Relaxed structures from a DFT study of an O vacancy near the interface of amorphous La2O3 on amorphous HfO2

They can include metastable forms and reference structures, such as a clean host or a free molecule. Learned potentials proposed many of the starting structures, and made any amorphous part.

A periodic cell (Hf40La36O133), relaxed in HSE06:
209
Lattice="11 0 0 0 11 0 0 0 24.8596" pbc="T T T"
La 1.984 9.185 0.11
La 1.199 4.69 0.291
O 4.439 6.163 0.304
O 8.293 2.183 0.362
Hf 9.678 7.135 0.351
O 0.588 7.406 0.87
La 7.595 10.549 0.899
O 0.738 10.857 0.882
La 4.404 1.945 1.101
O 0.326 3.029 1.493
La 7.616 4.366 1.454
O 8.855 8.531 1.45
O 5.914 8.595 1.574
O 9.527 5.635 1.71
O 2.9 8.574 2.061
O 6.042 0.607 2.274
O 3.808 3.772 2.387
La 4.038 5.974 2.832
La 0.797 0.794 2.979
O 6.397 5.725 3.042
O 3.286 0.83 3.146
La 4.579 9.78 3.223
La 0.816 7.961 3.327
O 9.536 0.204 3.45
La 7.718 7.717 3.417
O 8.165 3.493 3.53
La 10.649 4.272 3.672
O 1.599 5.865 3.701
La 7.601 1.262 4.008
O 1.029 2.595 4.522
La 3.507 2.759 4.541
O 9.753 7.864 4.462
O 6.601 9.383 4.505
O 1.119 10.009 4.464
O 4.291 4.963 5.013
O 3.876 8.239 5.015
La 6.607 4.554 5.201
O 5.818 2.306 5.283
La 9.897 10.077 5.675
O 10.08 4.379 5.846
O 7.337 6.665 5.799
O 8.453 0.872 6.178
La 2.672 10.444 6.218
La 2.63 6.397 6.34
O 0.693 7.614 6.531
La 5.7 8.255 6.528
La 9.617 6.557 6.62
O 2.866 1.931 6.728
La 0.55 2.637 6.891
O 5.083 10.468 7.123
O 0.6 10.85 7.153
La 6.576 1.24 7.407
O 1.702 4.534 7.638
O 9.146 8.818 7.652
O 3.054 8.717 7.833
O 4.317 5.834 7.9
O 6.454 3.481 8.1
La 3.921 3.5 8.278
La 0.647 8.855 8.529
O 9.615 5.946 8.906
O 5.924 8.16 9.085
O 0.509 2.371 9.301
La 4.348 9.97 9.359
O 7.431 0.278 9.517
O 4.426 1.355 9.587
La 7.733 4.801 9.621
La 8.057 9.006 9.661
La 0.567 4.916 9.891
La 3.954 6.646 9.966
O 1.692 7.1 10.005
O 2.094 10.325 10.017
La 9.707 1.035 10.211
O 2.905 4.079 10.354
O 10.244 9.66 10.363
O 9.192 3.403 10.571
La 2.13 1.438 10.695
O 5.92 4.055 11.205
La 6.083 1.766 11.295
O 3.929 8.599 11.553
O 7.888 5.901 11.809
La 1.322 8.855 11.752
O 8.32 1.221 12.136
O 0.065 1.363 12.206
O 4.455 5.918 12.314
O 7.649 9.549 12.311
O 3.817 1.677 12.38
O 0.935 4.684 12.391
O 10.783 7.152 12.37
La 3.161 3.965 12.738
La 9.595 3.269 12.901
Hf 6.383 5.14 12.873
La 8.667 7.695 13.111
O 2.003 10.715 13.225
Hf 4.253 7.716 13.311
O 7.231 3.328 13.466
O 2.252 7.472 13.534
O 5.989 0.741 13.585
Hf 8.013 10.995 13.613
O 6.245 7.195 13.688
Hf 0.746 6.181 13.785
Hf 3.824 0.373 13.995
Hf 0.367 0.584 14.111
O 9.836 9.917 14.099
O 4.391 9.447 14.421
O 5.171 4.362 14.465
O 9.57 1.558 14.573
O 1.321 2.267 14.61
O 10.596 4.608 14.713
O 2.381 5.027 14.861
O 7.907 5.844 14.88
Hf 6.226 2.426 14.963
O 10.336 7.293 15.033
O 4.155 1.97 15.094
O 7.658 8.966 15.448
O 4.454 7.062 15.47
O 7.484 0.772 15.656
Hf 6.55 7.129 15.755
Hf 1.116 3.702 15.937
O 2.719 10.861 15.922
Hf 4.103 4.898 16.111
Hf 9.739 8.997 16.069
Hf 9.465 5.571 16.154
O 10.988 10.95 16.162
Hf 3.945 9.106 16.414
O 5.118 0.025 16.505
Hf 9.257 1.459 16.697
O 5.437 3.047 16.863
O 2.889 3.434 16.861
O 0.441 5.671 16.896
Hf 6.83 10.257 17.029
O 8.741 7.261 17.09
Hf 3.757 1.528 17.176
O 10.698 2.897 17.158
O 5.927 5.582 17.192
O 2.231 8.373 17.2
O 5.753 8.454 17.212
O 8.819 10.44 17.446
O 3.354 6.044 17.644
Hf 1.448 10.342 17.565
Hf 7.088 3.69 17.839
O 10.853 8.957 17.765
O 1.849 1.37 18.047
O 8.724 4.909 17.973
O 7.887 1.841 18.197
Hf 1.449 6.606 18.321
O 3.487 10.308 18.277
O 1.432 4.514 19.02
Hf 4.845 6.246 18.972
O 6.255 10.3 18.987
O 10.107 1.06 19.099
O 4.622 1.686 19.144
Hf 0.58 2.637 19.158
Hf 8.89 6.523 19.186
O 8.495 8.5 19.28
Hf 9.857 10.018 19.342
O 6.856 6.521 19.621
O 0.928 10.326 19.588
O 10.858 6.943 19.655
O 4.457 4.559 19.846
O 7.037 3.418 19.851
Hf 4.48 10.791 19.944
O 2.72 6.641 20.098
O 4.793 7.923 20.104
Hf 6.688 8.622 20.165
Hf 8.443 1.87 20.336
O 9.947 3.306 20.304
O 1.724 2.615 20.843
Hf 5.273 2.845 20.787
Hf 2.438 4.673 20.833
O 8.5 10.766 20.801
O 3.167 9.643 21.16
O 9.069 5.862 21.293
O 10.356 9.117 21.26
O 5.747 9.959 21.409
O 0.653 5.21 21.517
Hf 1.24 9.945 21.487
O 6.719 1.689 21.637
O 4.132 1.055 21.657
O 7.565 7.947 21.822
Hf 10.825 7.022 21.94
Hf 3.617 7.642 21.857
O 3.743 3.499 22.031
Hf 10.115 4.039 22.269
O 6.131 4.241 22.31
O 9.098 2.202 22.406
O 1.548 8.119 22.437
Hf 7.367 5.947 22.516
Hf 8.585 9.568 22.541
O 3.002 5.838 22.595
O 1.107 0.44 22.7
O 5.389 6.681 22.706
Hf 2.495 2.014 22.819
Hf 5.009 10.714 23.127
O 0.649 3.125 23.369
O 8.406 4.396 23.427
O 9.713 8.079 23.375
Hf 7.272 2.571 23.489
Hf 4.52 4.768 23.622
O 10.618 5.748 23.668
O 4.118 8.822 23.656
O 6.702 9.442 23.84
O 9.087 10.737 23.975
O 3.387 0.588 24.131
O 6.073 0.987 24.201
O 3.082 3.394 24.38
O 7.429 6.625 24.462
La 10.487 1.436 24.576
Hf 5.695 7.748 24.656
O 5.872 3.631 24.774

A periodic cell (Hf40La36O133, charge -1, net moment 1 μB), relaxed in HSE06:
209
Lattice="11 0 0 0 11 0 0 0 24.8596" pbc="T T T"
La 1.935 9.242 0.05
O 4.446 6.191 0.321
Hf 9.592 7.134 0.303
O 8.269 2.221 0.374
La 1.144 4.782 0.471
O 0.503 7.491 0.799
La 7.596 10.558 0.917
O 0.704 10.895 0.877
La 4.415 1.966 1.101
O 0.278 2.996 1.536
La 7.52 4.37 1.523
O 8.825 8.527 1.46
O 5.899 8.609 1.559
O 9.472 5.618 1.661
O 2.833 8.626 2.008
O 5.997 0.599 2.261
O 4.044 3.731 2.478
La 4.034 5.99 2.86
La 0.751 0.766 2.993
O 1.485 5.664 2.981
O 6.37 5.768 3.08
La 0.753 7.886 3.183
La 4.54 9.769 3.175
O 3.23 0.793 3.265
O 9.461 0.218 3.441
La 7.71 7.698 3.426
O 8.1 3.488 3.582
La 10.551 4.19 3.645
La 7.496 1.244 4.056
O 9.78 7.756 4.443
O 1.029 9.917 4.417
O 0.98 2.559 4.548
O 6.649 9.458 4.464
La 3.453 2.785 4.573
O 3.943 8.132 4.885
O 4.154 5.005 5.083
O 5.745 2.326 5.326
La 6.506 4.572 5.345
La 9.831 10.046 5.62
O 7.309 6.714 5.797
O 10.114 4.38 5.855
La 2.613 10.578 6.107
O 8.38 0.818 6.192
La 5.728 8.408 6.438
La 2.72 6.528 6.564
O 0.658 7.475 6.649
La 9.585 6.505 6.677
O 2.791 1.957 6.791
La 0.487 2.697 6.955
O 5.04 10.602 7.007
O 0.53 10.884 7.074
La 6.564 1.312 7.483
O 9.155 8.771 7.632
O 2.982 8.871 7.639
O 1.743 4.557 7.71
O 6.517 3.661 7.851
O 4.381 5.85 8.004
La 3.911 3.507 8.301
La 0.613 8.956 8.473
O 5.8 8.371 8.92
O 9.623 5.742 8.975
La 4.289 10.143 9.261
O 4.653 1.455 9.45
O 0.247 2.411 9.356
O 7.363 0.18 9.588
La 7.677 4.719 9.641
La 7.976 8.899 9.655
La 0.746 5.083 9.914
O 1.904 7.133 9.906
La 4.321 6.76 10.049
O 2.053 10.405 9.966
La 9.592 0.893 10.28
O 2.824 3.828 10.352
O 10.218 9.534 10.368
O 8.406 2.864 10.64
La 1.945 1.518 10.729
La 6.203 1.752 11.345
O 5.79 4.069 11.255
O 3.979 8.63 11.581
La 1.428 8.752 11.669
O 10.978 1.409 12.187
O 8.241 5.291 12.204
O 7.537 9.256 12.203
O 3.761 1.593 12.29
O 10.892 7.041 12.266
O 1.034 4.63 12.382
O 4.436 5.943 12.355
O 8.371 0.957 12.461
La 3.258 3.909 12.709
La 9.36 3.224 12.924
Hf 6.359 5.069 12.944
La 8.741 7.44 12.967
O 1.868 10.57 13.184
Hf 4.296 7.729 13.36
O 7.054 3.135 13.488
O 5.871 0.604 13.621
O 2.301 7.418 13.551
Hf 7.711 10.579 13.63
O 6.305 7.12 13.691
Hf 0.81 6.105 13.771
Hf 3.608 0.429 13.968
Hf 0.239 0.468 13.998
O 9.717 9.946 14.056
O 1.72 1.918 14.399
O 4.329 9.515 14.408
O 5.141 4.417 14.501
O 10.614 4.58 14.683
O 2.315 4.858 14.846
O 10.175 1.973 14.933
O 10.313 7.27 14.927
Hf 6.203 2.202 15.041
O 7.885 5.732 14.975
O 4.177 1.989 15.072
O 7.64 8.998 15.392
O 4.499 7.16 15.494
O 7.694 0.774 15.559
Hf 1.025 3.315 15.613
Hf 6.598 7.093 15.784
Hf 9.787 8.969 16.013
O 0.175 10.638 15.989
O 2.83 10.874 15.984
Hf 4.013 4.767 16.136
Hf 9.517 5.531 16.177
Hf 4.024 9.125 16.403
O 5.3 0.197 16.512
Hf 9.269 1.589 16.809
O 2.738 3.312 16.795
O 5.374 3.067 16.887
O 0.369 5.857 16.929
O 8.707 7.257 17.041
Hf 6.913 10.297 17.083
Hf 3.745 1.505 17.191
O 10.755 3.024 17.208
O 5.9 5.576 17.22
O 2.331 8.374 17.222
O 5.834 8.51 17.228
O 8.915 10.462 17.386
Hf 1.484 10.279 17.546
O 3.336 5.987 17.626
O 10.876 8.898 17.777
Hf 7.049 3.717 17.852
O 1.816 1.314 18.046
O 8.7 4.917 17.99
O 7.777 1.808 18.227
Hf 1.439 6.634 18.321
O 3.564 10.346 18.262
O 10.086 1.115 18.964
O 1.446 4.57 19.048
Hf 4.823 6.253 18.958
O 6.294 10.343 19.015
Hf 0.63 2.692 19.121
O 4.601 1.72 19.168
Hf 8.896 6.556 19.168
O 8.484 8.54 19.237
Hf 9.865 10.048 19.3
O 6.856 6.54 19.628
O 0.91 10.353 19.569
O 10.848 6.966 19.693
O 7.033 3.455 19.861
O 4.453 4.577 19.865
Hf 4.502 10.824 19.957
O 2.751 6.667 20.105
O 4.789 7.96 20.065
Hf 6.682 8.63 20.15
Hf 8.443 1.906 20.342
O 9.983 3.291 20.313
O 1.747 2.647 20.846
Hf 5.26 2.87 20.81
O 8.55 10.83 20.783
Hf 2.439 4.709 20.857
O 3.162 9.677 21.137
O 10.347 9.15 21.247
O 9.06 5.879 21.277
O 5.756 9.972 21.419
O 0.652 5.239 21.533
Hf 1.231 9.974 21.467
O 6.724 1.719 21.64
O 4.141 1.081 21.672
Hf 3.619 7.677 21.834
O 7.575 7.98 21.802
Hf 10.809 7.05 21.933
O 3.731 3.52 22.07
Hf 10.126 4.065 22.286
O 6.104 4.271 22.317
O 9.091 2.232 22.42
O 1.541 8.152 22.414
Hf 7.35 5.966 22.482
Hf 8.578 9.613 22.525
O 3.008 5.882 22.595
O 1.105 0.453 22.7
O 5.382 6.73 22.689
Hf 2.459 2.064 22.849
Hf 5 10.75 23.13
O 0.643 3.141 23.383
O 8.389 4.429 23.404
O 9.689 8.117 23.355
Hf 7.266 2.608 23.496
Hf 4.487 4.797 23.648
O 10.597 5.775 23.673
O 4.104 8.863 23.651
O 6.699 9.472 23.84
O 9.074 10.761 23.979
O 3.371 0.627 24.139
O 6.065 1.015 24.207
O 3.053 3.463 24.44
O 7.417 6.66 24.43
La 10.46 1.483 24.588
Hf 5.68 7.781 24.634
O 5.856 3.649 24.773

A periodic cell (Hf80La72O267, charge +2), relaxed in HSE06:
419
Lattice="11 11 0 -11 11 0 0 0 24.8596" pbc="T T T"
La 1.989 9.14 0.116
La -8.979 9.17 0.126
La 1.288 4.671 0.247
O 4.483 6.144 0.261
O 4.474 17.165 0.314
Hf -1.313 7.096 0.395
O 8.331 13.162 0.369
La 1.271 15.668 0.374
Hf -1.302 18.126 0.371
O -2.684 13.207 0.452
O 0.611 7.334 0.892
La 7.633 10.554 0.918
O 0.765 10.814 0.912
O -10.223 10.857 0.876
O 0.606 18.402 0.889
La -3.375 10.54 0.979
La -6.611 12.934 1.085
La 4.395 12.94 1.124
O 0.36 3.053 1.451
La -3.392 4.333 1.514
O -2.105 8.517 1.486
O 0.348 14.02 1.526
La -3.403 15.409 1.519
O -2.118 19.522 1.473
O -5.06 8.604 1.58
O 5.925 8.592 1.566
O -1.476 16.642 1.745
O -1.528 5.658 1.803
O -8.081 8.547 2.07
O 2.918 8.512 2.057
O 3.695 3.794 2.308
O -4.976 11.625 2.292
O 6.036 11.603 2.267
O 3.7 14.789 2.372
La 4.018 5.987 2.799
La 4.041 16.977 2.862
La 0.762 0.778 2.981
La 0.768 11.786 3.007
O -4.628 5.697 3.059
O -7.739 11.83 3.13
O -4.647 16.748 3.054
La -6.42 9.775 3.229
La 4.574 9.776 3.215
O 3.265 11.816 3.166
La 0.775 7.967 3.323
La 0.788 18.96 3.322
La -3.29 7.671 3.434
La 7.71 7.72 3.446
O -1.523 11.21 3.422
O 9.503 11.168 3.446
O -2.841 3.462 3.57
O -2.866 14.536 3.587
La -0.361 4.284 3.672
La -0.374 15.285 3.713
O 1.583 5.9 3.794
O 1.575 16.878 3.755
La 7.563 12.239 4.029
La -3.435 12.306 4.03
O 0.988 2.582 4.517
O -1.264 7.858 4.496
O -4.418 9.353 4.502
O 6.58 9.392 4.499
O -9.903 10.001 4.474
O 1.07 10.001 4.472
O 0.981 13.582 4.549
La -7.545 13.771 4.503
La 3.46 13.759 4.545
O -1.254 18.844 4.502
O 4.247 4.949 4.978
O -7.136 8.206 5.001
O 3.835 8.286 5.031
O 4.264 15.928 5.032
La -4.425 4.516 5.295
O -5.245 13.306 5.298
O 5.765 13.26 5.277
La -4.46 15.57 5.28
La -1.152 10.078 5.669
La 9.869 10.07 5.675
O -0.922 4.39 5.846
O -3.683 6.657 5.819
O -3.695 17.691 5.814
O -0.928 15.384 5.883
La -8.336 10.515 6.206
La 2.66 10.475 6.211
O -2.595 11.876 6.198
O 8.422 11.854 6.203
La 2.573 6.412 6.27
La 2.583 17.401 6.316
La -5.334 8.254 6.513
La 5.645 8.27 6.543
La -1.41 6.555 6.646
O 0.66 7.619 6.58
O 0.642 18.564 6.618
O -8.186 12.965 6.727
La -1.441 17.542 6.678
O 2.817 12.942 6.758
La 0.483 2.669 6.895
La 0.479 13.637 6.916
O -5.915 10.499 7.11
O 5.079 10.501 7.126
O -10.43 10.902 7.147
O 0.553 10.907 7.14
La -4.457 12.265 7.438
La 6.55 12.253 7.425
O 1.682 4.564 7.624
O -1.855 8.805 7.65
O 1.679 15.535 7.654
O -1.845 19.805 7.672
O 4.321 5.911 7.806
O -7.978 8.823 7.811
O 3.044 8.808 7.855
O 6.44 14.596 7.865
O 4.294 16.88 7.859
O -4.59 14.595 7.965
La 3.905 14.521 8.229
La -7.093 14.557 8.189
La 0.631 8.936 8.509
La 0.642 19.924 8.501
O -1.465 5.822 8.948
O -1.523 16.804 8.985
O -5.132 8.137 9.081
O 5.877 8.176 9.087
O 0.316 2.48 9.338
La -6.662 10.042 9.354
La 4.336 10.081 9.385
O 0.274 13.464 9.354
O -6.536 12.426 9.54
O 4.514 12.446 9.52
La -3.388 4.729 9.553
La -2.991 8.941 9.649
O -3.668 11.186 9.574
O 7.363 11.206 9.584
La 8.014 8.967 9.66
La -3.424 15.725 9.65
La 0.626 16.009 9.843
La 0.638 5.031 9.851
La 3.978 6.766 9.876
O 1.689 7.147 9.941
La 4.011 17.691 9.926
O 1.724 18.114 9.938
O -8.93 10.416 10.01
O 2.052 10.416 10.006
La -1.39 11.946 10.244
La 9.661 11.945 10.236
O 2.903 4.103 10.259
O 2.831 15.008 10.299
O -0.79 9.612 10.383
O -0.78 20.601 10.395
O -2.523 2.955 10.579
La 2.032 12.533 10.624
La -8.905 12.552 10.596
O -2.524 13.968 10.62
O 5.769 15.111 11.143
La 6.192 12.799 11.296
La -4.877 12.725 11.362
O -5.202 14.974 11.387
O -7.084 8.621 11.516
O 3.879 8.672 11.524
La 1.327 8.814 11.717
La 1.335 19.816 11.689
O -2.975 5.558 11.936
O 0.027 1.43 12.149
O -2.91 16.493 12.068
O 4.539 6.03 12.163
O -3.454 9.22 12.158
O 7.516 9.277 12.221
O -0.023 12.449 12.177
O 0.942 4.607 12.339
O -0.184 7.058 12.299
O -7.259 12.651 12.327
O 3.729 12.662 12.305
O 4.412 16.944 12.285
O -0.196 18.099 12.315
O -2.655 12.002 12.393
O 8.399 11.999 12.416
O 0.938 15.649 12.353
La 3.261 4.027 12.617
La 3.172 14.951 12.66
La -1.598 3.263 12.843
Hf -4.7 5.089 12.853
La -1.65 14.293 12.871
Hf -4.66 16.071 13.011
La -2.285 7.466 13.07
La -2.293 18.517 13.089
O 1.851 10.608 13.225
Hf -6.749 7.746 13.275
Hf 4.272 7.759 13.268
O -9.129 10.528 13.256
O 7.084 14.21 13.356
O 2.303 7.342 13.461
O 2.269 18.43 13.502
O -4.769 7.122 13.644
Hf -3.243 10.595 13.553
Hf 7.708 10.658 13.607
O -5.104 11.576 13.638
O 5.894 11.718 13.582
Hf 0.768 6.093 13.747
O 6.267 7.155 13.667
O -3.892 14.212 13.734
Hf 0.776 17.133 13.743
Hf 0.24 0.505 13.953
Hf -7.4 11.45 13.986
Hf 3.607 11.486 13.971
Hf 0.244 11.555 13.967
O -1.232 9.948 14.061
O 9.715 9.992 14.084
O 4.3 9.566 14.341
O 1.748 1.865 14.436
O -6.677 9.481 14.422
O 1.687 12.996 14.425
O -6.046 15.6 14.417
O 5.191 15.388 14.5
O -0.449 4.596 14.661
O -0.448 15.648 14.677
O -0.836 2.019 14.837
O 2.234 4.836 14.812
O 2.307 15.895 14.811
O -3.085 5.812 14.879
O -0.902 13.052 14.861
O -0.656 7.288 14.972
Hf 6.248 13.341 14.988
O -3.134 16.787 14.994
O -0.655 18.334 14.987
O -6.765 12.985 15.089
O 4.213 13.006 15.099
Hf -4.712 13.058 15.22
O -3.354 8.884 15.348
O -6.596 7.03 15.42
O 4.426 7.257 15.436
O 7.628 9.001 15.387
O -3.195 11.563 15.465
O 7.643 11.759 15.547
Hf 0.979 3.295 15.56
Hf 1.002 14.407 15.636
Hf -4.483 7.037 15.715
Hf 6.488 7.159 15.731
Hf -1.258 8.93 16.027
O -8.107 10.852 16.018
O 2.735 10.901 15.97
O -2.989 3.247 16.1
Hf 3.927 4.759 16.097
O -0.026 10.908 16.132
Hf 4.006 15.784 16.108
Hf -1.233 20.06 16.055
O 0.087 21.85 16.083
Hf -1.545 5.494 16.179
Hf -1.46 16.705 16.171
Hf -7.135 8.939 16.355
Hf 3.964 9.162 16.358
O 5.204 11.117 16.517
O -5.49 11.499 16.624
Hf -1.575 12.404 16.691
Hf 9.293 12.523 16.748
O -3.206 13.702 16.71
O 2.665 3.29 16.767
O 2.723 14.344 16.784
O 0.325 5.818 16.94
O 5.362 14.062 16.911
O -5.724 14.212 16.864
O 0.416 16.713 16.938
Hf -4.148 10.166 16.985
O -2.274 7.238 17.059
O -5.287 8.457 17.107
Hf 6.86 10.289 17.066
O -5.115 16.699 17.133
O -2.184 18.365 17.097
O 2.165 19.297 17.134
O -0.236 2.956 17.185
O -5.083 5.57 17.196
O 2.27 8.399 17.218
O 5.775 8.513 17.207
Hf 3.744 12.529 17.196
Hf -7.249 12.552 17.181
O -0.224 13.918 17.207
O 8.858 10.469 17.413
O -2.224 10.422 17.461
O 3.329 5.993 17.594
Hf -9.516 10.314 17.569
Hf 1.458 10.33 17.573
O 3.373 17.004 17.63
O -0.163 8.97 17.761
O -0.14 19.998 17.783
Hf 7.065 14.69 17.857
O -2.343 15.974 17.937
O -2.26 4.891 18.029
Hf -4.149 14.97 17.954
O -9.122 12.283 18.108
O 1.829 12.339 18.098
O -7.402 10.157 18.224
O 7.841 12.807 18.207
Hf 1.441 6.575 18.281
O 3.508 10.343 18.272
Hf 1.466 17.557 18.334
Hf 4.841 6.296 18.912
O -1.197 12.153 18.92
O -0.874 1.08 18.981
O 1.466 4.54 19.044
Hf -6.145 6.235 18.976
O -4.66 10.228 18.965
O 6.294 10.321 19.012
Hf 0.627 2.652 19.105
O -6.39 12.62 19.148
Hf 0.638 13.7 19.143
O 1.471 15.525 19.061
Hf -2.051 6.503 19.2
O 4.621 12.689 19.17
Hf -2.064 17.581 19.173
O -2.47 8.478 19.292
O 8.529 8.544 19.295
Hf -1.186 10.027 19.314
Hf 9.899 10.042 19.342
O -5.906 15.428 19.464
O -4.115 6.511 19.617
O -10.032 10.317 19.599
O 0.814 10.467 19.594
O -3.785 13.874 19.576
O -4.1 17.547 19.558
O -0.079 6.946 19.689
O -0.097 17.966 19.68
Hf -6.471 10.712 19.902
O 7.054 14.433 19.867
O 4.49 15.545 19.853
Hf 4.496 10.786 19.951
O 2.952 6.48 20.087
O -6.171 7.941 20.093
O 4.829 7.959 20.082
O 2.797 17.625 20.106
Hf -4.264 8.575 20.205
Hf 6.714 8.633 20.173
O -1.001 3.267 20.311
Hf 8.459 12.874 20.348
O -0.934 14.242 20.424
Hf -2.399 12.8 20.63
Hf -5.614 13.77 20.74
O 1.757 2.612 20.823
O 8.562 10.805 20.812
Hf 5.294 13.832 20.804
Hf 2.357 4.676 20.887
O -2.402 10.765 20.891
O 1.786 13.623 20.855
Hf 2.492 15.671 20.878
O 3.139 9.608 21.082
O -7.783 9.65 21.169
O -1.909 5.838 21.294
O -0.632 9.082 21.264
O -1.892 16.858 21.284
O -0.609 20.134 21.28
O 5.755 9.949 21.425
O -5.179 9.97 21.404
O 0.643 5.226 21.543
Hf -9.717 9.944 21.495
Hf 1.229 9.946 21.463
O 0.701 16.227 21.541
O -6.775 12.067 21.644
O 6.745 12.684 21.644
O 4.147 12.028 21.676
O -4.194 12.715 21.748
O 7.602 7.95 21.816
O -7.162 14.566 21.85
Hf -7.339 7.637 21.867
Hf 3.658 7.644 21.853
O -3.362 7.922 21.85
Hf -0.14 18.035 21.95
Hf -0.183 7.049 21.978
O 3.786 14.486 22.06
O -4.774 15.251 22.227
Hf -0.883 4.029 22.286
O 6.156 15.23 22.337
O -1.888 2.201 22.414
O 1.573 8.1 22.395
Hf -0.794 15.069 22.362
O 1.591 19.118 22.44
Hf -3.608 5.925 22.534
Hf -3.571 16.956 22.523
O 3.001 5.846 22.632
Hf -2.388 9.547 22.633
Hf 8.623 9.573 22.552
O -1.812 13.195 22.551
O 3.049 16.835 22.611
O -5.57 6.686 22.705
O 5.421 6.672 22.666
O 1.126 11.418 22.702
O -9.838 11.464 22.675
Hf -8.423 13.001 22.738
Hf 2.524 12.997 22.83
Hf -5.934 10.712 23.135
Hf 5.04 10.715 23.149
O 0.691 3.139 23.334
O -2.574 4.384 23.449
O -1.21 8.124 23.45
O 0.706 14.115 23.421
O -1.273 19.059 23.38
Hf 4.582 4.784 23.545
Hf 7.295 13.56 23.517
O -2.546 15.409 23.456
O 4.137 8.815 23.639
Hf -3.697 13.585 23.605
O -0.387 5.745 23.686
O -6.832 8.824 23.658
Hf 4.555 15.755 23.653
O -0.323 16.746 23.697
O 6.736 9.444 23.844
O -4.246 9.438 23.856
O 9.136 10.724 23.991
O -1.911 10.765 24.036
O -7.571 11.576 24.096
O 3.165 3.367 24.244
O 3.409 11.579 24.151
O 6.098 11.986 24.218
O -4.899 11.979 24.254
O 3.119 14.385 24.393
O -3.532 6.627 24.469
O -3.548 17.631 24.47
La -0.46 1.442 24.558
La -0.475 12.43 24.643
Hf -5.272 7.743 24.67
Hf 5.723 7.749 24.657
O 5.893 14.617 24.808
O -5.099 14.654 24.752
